## β-silicon nitride-type Si₃N₄(0001) covered by Fe(110)
r²SCAN+rVV10 with HSE06 band edges results
Schottky barrier to the conduction band: 3.61 eV

## film of Y₂In on c-BN(001)
r2SCAN results
interfacial energy σ: 1.25 J/m^2

## film of CoAl on 6H-SiC(0001)
r2SCAN results
interfacial energy σ: 1.67 J/m^2

## I-42d CuInTe2(001) on I4/m Ba2CaWO6(110)
r²SCAN+rVV10 with HSE06 band edges results
VBO (CuInTe₂ relative to Ba₂CaWO₆): 3.45 eV
CBO (CuInTe₂ relative to Ba₂CaWO₆): 0.03 eV

## film of Ti₃Ir on Si(111)
r²SCAN with HSE06 band edges results
remark: this method failed its lab check
Schottky barrier to the conduction band: 0.33 eV
Schottky barrier to the valence band: 0.79 eV

## rhombohedral BaTiO₃(112̄0) with an YSe(100) overlayer
r²SCAN+rVV10 results
minimum interfacial distance: 2.10 Å
interface dipole Δ: -1.00 eV

## 2D heterostructure BiOI/WS₂
HSE06 with r²SCAN's spin-orbit shift results
calculated band gap of WS₂: 2.044 eV
calculated band gap of BiOI: 2.015 eV

## Au3Cu on SiGe(001)
r²SCAN with HSE06 band edges results
remark: this method failed its lab check
Schottky barrier to the conduction band: 0.78 eV
Schottky barrier to the valence band: 0.25 eV